Calculated properties

Compound & Theory & Remark & Bond dissociation energy at 0 K [eV] \\
\hline
gas-phase bond fission of SiF3Br yielding SiF3 + Br & PBE0-D3(BJ)//ωB97X-D3(BJ) & not checked against measurements & 4.16 \\